Computed values

Task: estimate the optB88-vdW//rev-vdW-DF2 result for the reaction 1/2 [RuF5]2(g) + 5/2 CH3CH2OH(g) → Ru(s) + 5/2 CH3CHO(g) + 5 HF(g) (remark: this method missed its lab check, putting depositions too far uphill).
Answer: electronic reaction energy -0.96 eV, reaction free energy with each gas at 1 bar (200 °C) -4.46 eV, reaction free energy with each gas at 1 bar (300 °C) -5.11 eV and reaction free energy with each gas at 1 bar (400 °C) -5.76 eV

Task: estimate the RPBE//rev-vdW-DF2 result for the reaction MoCp(CO)2(NO)(g) + 11/3 O3(g) → Mo(s) + 7 CO2(g) + 5/2 H2(g) + 1/2 N2(g) (remark: this method missed its lab check, putting depositions too far uphill).
Answer: electronic reaction energy -28.95 eV, reaction free energy with each gas at 1 bar (200 °C) -32.33 eV, reaction free energy with each gas at 1 bar (300 °C) -32.98 eV and reaction free energy with each gas at 1 bar (400 °C) -33.62 eV